Simulation summary

At the DFT (PBEsol) level, the (010) face of In$_2$Cu$_3$ScO$_6$ [C2/m] (9.8 Å thin film) shows an electron affinity χ of 3.75 eV.

At the r2SCAN+rVV10 level, L10 PtNi (remark: doubtful: the cell and its end members may not have kept one structure) shows a mixing energy relative to Pt and Ni in the Fm$\bar{3}$m structure of -126.4 meV/atom.

According to rev-vdW-DF2, monoclinic PbGe3STeSe2 [Pm, No. 6] has a mean nearest-neighbor distance d$_{NN}$(Se) of 2.586 Å and a mean nearest-neighbor distance d$_{NN}$(Te) of 2.784 Å.

According to PBE+D3(BJ), the (10$\bar{1}$0) face of Cd$_3$Se$_2$Te [P6$_3$mc] (3.8 Å thin film) has an electron affinity χ of 3.81 eV.